{"compound": "M-phase (P21/c) ZrO₂ (-101) film with 8 layers of metal ions and vacuum on both sides", "system": "35 Å² surface cell, 2 × (one O swapped for 2 F) on each of the top and bottom faces", "method": "one-shot HSE06 on r2SCAN+rVV10 orbitals and geometries", "remark": "not checked against measurements; the k-mesh can miss a band edge", "electron affinity (EA) based on the bulk conduction band edge, averaged over the top and bottom surfaces [eV]": 3.98}